{"formula": "Si (silicon)", "case": "complex of substitutional S and the vacancy, M_tot = 1 μ_B at q = +1, M_tot = 0 μ_B at q = 0", "xc": "DFT-HSE06", "remark": "the spin is unsure; such values missed their lab check", "PL FWHM (0 K, electron capture, initial charge +1) [eV]": 0.07, "0 K emission peak width (FWHM) for capture of a VBM hole by the 0 charge state [eV]": 0.08}
{"formula": "beta-silicon nitride", "sg": "No. 176", "case": "Ti in an interstitial position, net spin moment: 2 μB for charge 0, 1 μB for charge -1, metastable defect configuration for charge -1", "xc": "DFT-HSE06", "remark": "one charge is never the lowest (negative U); such values missed their lab check", "0 K emission peak width (FWHM) for capture of a VBM hole by the -1 charge state [eV]": 0.51}
{"formula": "monoclinic hafnia", "case": "C in an interstitial position, net spin moment: 1 μB for charge -1, 0 μB for charge -2, metastable defect configuration for charge -1", "xc": "DFT-HSE06", "remark": "one charge is never the lowest (negative U); the host also self-traps holes; such values missed their lab check", "0 K emission peak width (FWHM) for capture of a VBM hole by the -2 charge state [eV]": 0.52}
{"formula": "AlN (aluminum nitride)", "case": "complex of substitutional Y on the Al site and an Al vacancy, net spin moment: 2 μB for charge -1, 1 μB for charge -2, metastable defect configuration for charge -2", "xc": "DFT-r2SCAN", "remark": "such values missed their lab check", "PL FWHM (0 K, electron capture, initial charge -1) [eV]": 0.44, "0 K emission peak width (FWHM) for capture of a VBM hole by the -2 charge state [eV]": 0.43}